Simulation summary

Calculations on Ge substituting for Sn in Ba3HfSn2O9 (space group P-3m1) (1 in 6) with HSE06 hybrid DFT yield a calculated widest gap in the density of states around EF of 4.249 eV and a calculated gap between the highest occupied and lowest unoccupied levels of 4.249 eV.